Compound	Symmetry	Theory	Result
chalcopyrite ZnSiP2	I-42d	DFT-r2SCAN	band edge's slope at 300 K (conduction edge at a fixed lattice) -0.17 meV/K; band edge's zero point shift (conduction edge at a fixed lattice) -39 meV; band edge's shift at 300 K (conduction edge at a fixed lattice) -71 meV
ordered In0.5Ga0.5As	I-42d	DFT-r2SCAN	band edge's slope at 300 K (valence edge at a fixed lattice) 0.13 meV/K; band edge's zero point shift (valence edge at a fixed lattice) 17 meV; band edge's shift at 300 K (valence edge at a fixed lattice) 45 meV
Cu3GaAl2Se6	C2	DFT-r2SCAN	band edge's slope at 300 K (valence edge at a fixed lattice) 0.00 meV/K; band edge's zero point shift (valence edge at a fixed lattice) 18 meV; band edge's shift at 300 K (valence edge at a fixed lattice) 13 meV
Li2HfF6	P-31m	DFT-r2SCAN	band edge's slope at 300 K (conduction edge at a fixed lattice) -0.82 meV/K; band edge's zero point shift (conduction edge at a fixed lattice) -709 meV; band edge's shift at 300 K (conduction edge at a fixed lattice) -822 meV
Al4Sb3As	P-43m	DFT-r2SCAN	band edge's slope at 300 K (conduction edge at a fixed lattice) -0.14 meV/K; band edge's zero point shift (conduction edge at a fixed lattice) -19 meV; band edge's shift at 300 K (conduction edge at a fixed lattice) -50 meV
2H-MoS2	P63/mmc	DFT-r2SCAN	band edge's slope at 300 K (valence edge at a fixed lattice) 0.00 meV/K; band edge's zero point shift (valence edge at a fixed lattice) 2 meV; band edge's shift at 300 K (valence edge at a fixed lattice) 2 meV
Ag2GaAlSe4	I-4	DFT-r2SCAN	band edge's slope at 300 K (valence edge at a fixed lattice) 0.01 meV/K; band edge's zero point shift (valence edge at a fixed lattice) 29 meV; band edge's shift at 300 K (valence edge at a fixed lattice) 19 meV
La3AgSnSe7	P63	DFT-r2SCAN	band edge's slope at 300 K (conduction edge at a fixed lattice) -0.48 meV/K; band edge's zero point shift (conduction edge at a fixed lattice) -70 meV; band edge's shift at 300 K (conduction edge at a fixed lattice) -174 meV